r2SCAN+rVV10 predicts that m-phase HfO2 (P21/c) containing lanthanum at 3.12% and phosphorus at 3.12% of all cations (no applied stress, one SQS realization with cell contents Hf30LaPO64) (remark: not checked against measurements) has a bulk modulus (Voigt–Reuss–Hill average) of 195 GPa and a shear modulus (Voigt–Reuss–Hill average) of 85 GPa. LDA predicts that Ge,Ce-codoped polar orthorhombic Hf0.5Zr0.5O2 (Pca2₁) with 3.12% Ge and 3.12% Ce on the cation sites (no applied stress, one SQS realization with cell contents Hf15Zr15GeCeO64) (remark: not checked against measurements) has a bulk modulus (Voigt–Reuss–Hill average) of 224 GPa and a shear modulus (Voigt–Reuss–Hill average) of 108 GPa. LDA gives thulium-doped HfO2 in the polar Pca2_1 phase, Tm on 6.25% of cation sites with compensating V_O on 1.56% of O sites (no applied stress, one SQS realization with cell contents Hf30Tm2O63) (remark: not checked against measurements) a bulk modulus (Voigt–Reuss–Hill average) of 232 GPa and a shear modulus (Voigt–Reuss–Hill average) of 111 GPa. r2SCAN+rVV10 predicts that Ba,Mo-codoped polar orthorhombic ZrO2 (Pca2₁) with 3.12% Ba and 3.12% Mo on the cation sites (no applied stress, one SQS realization with cell contents Zr30BaMoO64) (remark: not checked against measurements; uncertain, as one strain is very soft) has a bulk modulus (Voigt–Reuss–Hill average) of 177 GPa and a shear modulus (Voigt–Reuss–Hill average) of 96 GPa. r2SCAN+rVV10 predicts that tetragonal (P42/nmc) Hf0.5Zr0.5O2 co-doped with 9.38 at.% Y and 9.38 at.% V (cation basis) (no applied stress, one SQS realization with cell contents Hf13Zr13Y3V3O64) (remark: not checked against measurements) has a bulk modulus (Voigt–Reuss–Hill average) of 192 GPa and a shear modulus (Voigt–Reuss–Hill average) of 48 GPa. LDA gives holmium-doped Hf0.5Zr0.5O2 in the polar Pca2_1 phase, Ho on 12.5% of cation sites with compensating V_O on 3.12% of O sites (no applied stress, one SQS realization with cell contents Hf14Zr14Ho4O62) (remark: not checked against measurements) a bulk modulus (Voigt–Reuss–Hill average) of 223 GPa and a shear modulus (Voigt–Reuss–Hill average) of 90 GPa. HSE06 gives polar orthorhombic Hf0.5Zr0.5O2 whose cation sites are 3.12% Al and 3.12% Gd, with 1.56% of the O sites vacant to compensate (no applied stress, one SQS realization with cell contents Hf15Zr15AlGdO63) (remark: not checked against measurements) a bulk modulus (Voigt–Reuss–Hill average) of 197 GPa and a shear modulus (Voigt–Reuss–Hill average) of 99 GPa. r2SCAN+rVV10 predicts that ZrO2 in the monoclinic P21/c phase, Al substituting on 3.12% of cation sites and H on 1.56% of anion sites (no applied stress, one SQS realization with cell contents Zr31AlO63H) (remark: not checked against measurements) has a bulk modulus (Voigt–Reuss–Hill average) of 177 GPa and a shear modulus (Voigt–Reuss–Hill average) of 86 GPa. r2SCAN+rVV10 gives monoclinic Hf0.25Zr0.75O2, space group P21/c, with Si substituted on 3.12% of the cation sublattice (no applied stress, one SQS realization with cell contents Zr24Hf7SiO64) (remark: not checked against measurements) a bulk modulus (Voigt–Reuss–Hill average) of 202 GPa and a shear modulus (Voigt–Reuss–Hill average) of 89 GPa. r2SCAN+rVV10 gives monoclinic (P21/c) Hf0.5Zr0.5O2 with Gd on 6.25% and Ge on 3.12% of cation sites and compensating vacancies on 1.56% of O sites (no applied stress, one SQS realization with cell contents Zr15Hf14Gd2GeO63) (remark: not checked against measurements) a bulk modulus (Voigt–Reuss–Hill average) of 174 GPa and a shear modulus (Voigt–Reuss–Hill average) of 89 GPa. r2SCAN+rVV10 predicts that oxygen-deficient, lanthanum-doped HfO2 in the polar Pca21 structure (compensating vacancies on 3.12% of O sites, dopants on 12.5% of cation sites and filling adjacent cation layers one by one along the c axis) (Hf28La4O62 periodic cell, no epitaxial constraint, relaxed lattice) (remark: not checked against measurements; the polar phase is strongly distorted) has a bulk modulus (Voigt–Reuss–Hill average) of 212 GPa and a shear modulus (Voigt–Reuss–Hill average) of 93 GPa. LDA predicts that Sr,Nb-codoped polar orthorhombic ZrO2 (Pca2₁) with 3.12% Sr and 6.25% Nb on the cation sites (no applied stress, one SQS realization with cell contents Zr29Nb2SrO64) (remark: not checked against measurements) has a bulk modulus (Voigt–Reuss–Hill average) of 215 GPa and a shear modulus (Voigt–Reuss–Hill average) of 105 GPa.